{"compound": "Cd2TeSe", "space_group": "No. 115", "method": "Stillinger-Weber (force field)", "V/N [Å^3/atom]": 31}